Computed values

- AlMn$_5$ [C2/m, #12]: r2SCAN Mn 3d PDOS at E$_F$ (states/eV/Mn atom) 0.46, Al 3p PDOS at E$_F$ (states/eV/Al atom) 0.20
- Ga$_3$AgCa$_4$ [Pmm2, #25]: r2SCAN Ca 3d PDOS at E$_F$ (states/eV/Ca atom) 0.46, Ag 4d PDOS at E$_F$ (states/eV/Ag atom) 0.052, Ga 4s PDOS at E$_F$ (states/eV/Ga atom) 0.028, Ga 4p PDOS at E$_F$ (states/eV/Ga atom) 0.70
- La4GaTeS2 [P2/m]: r²SCAN+rVV10 S 3p PDOS at E$_F$ (states/eV/S atom) 0.066
- AuPd$_4$Sc$_5$ [P4/mmm, #123]: r2SCAN Sc 3d PDOS at E$_F$ (states/eV/Sc atom) 0.75, Pd 4d PDOS at E$_F$ (states/eV/Pd atom) 0.21, Au 5d PDOS at E$_F$ (states/eV/Au atom) 0.096
- Sr3Cu2Ga4 [C2/m]: r2SCAN Sr 4d PDOS at E$_F$ (states/eV/Sr atom) 0.33, Cu 3d PDOS at E$_F$ (states/eV/Cu atom) 0.097, Ga 4s PDOS at E$_F$ (states/eV/Ga atom) 0.032, Ga 4p PDOS at E$_F$ (states/eV/Ga atom) 0.55
- Ni$_7$Ge [P$\bar{6}$m2, #187]: r2SCAN Ni 3d PDOS at E$_F$ (states/eV/Ni atom) 1.39, Ge 4s PDOS at E$_F$ (states/eV/Ge atom) 0.048, Ge 4p PDOS at E$_F$ (states/eV/Ge atom) 0.26
- NiY$_3$Ge$_3$ [C2/m, #12]: r2SCAN Y 4d PDOS at E$_F$ (states/eV/Y atom) 0.65, Ni 3d PDOS at E$_F$ (states/eV/Ni atom) 0.54, Ge 4s PDOS at E$_F$ (states/eV/Ge atom) 0.015, Ge 4p PDOS at E$_F$ (states/eV/Ge atom) 0.26
- Sc$_2$La$_3$S$_7$ [C2/m, #12]: r2SCAN La 5d PDOS at E$_F$ (states/eV/La atom) 0.22, La 4f PDOS at E$_F$ (states/eV/La atom) 0.043, Sc 3d PDOS at E$_F$ (states/eV/Sc atom) 0.33, S 3p PDOS at E$_F$ (states/eV/S atom) 0.016
- AlCu$_7$Se$_8$ [C2, #5]: r2SCAN Cu 3d PDOS at E$_F$ (states/eV/Cu atom) 0.56, Al 3p PDOS at E$_F$ (states/eV/Al atom) 0.062, Se 4p PDOS at E$_F$ (states/eV/Se atom) 0.81
- Ti2VCu [P4/mmm]: r2SCAN Ti 3d PDOS at E$_F$ (states/eV/Ti atom) 0.90, V 3d PDOS at E$_F$ (states/eV/V atom) 0.46, Cu 3d PDOS at E$_F$ (states/eV/Cu atom) 0.19
- TaNi3 [P21/m]: r2SCAN Ta 5d PDOS at E$_F$ (states/eV/Ta atom) 0.48, Ni 3d PDOS at E$_F$ (states/eV/Ni atom) 0.31
- Pd$_2$LaBa [P2$_1$/m, #11]: r2SCAN Ba 5d PDOS at E$_F$ (states/eV/Ba atom) 0.72, La 5d PDOS at E$_F$ (states/eV/La atom) 0.93, La 4f PDOS at E$_F$ (states/eV/La atom) 0.068, Pd 4d PDOS at E$_F$ (states/eV/Pd atom) 0.086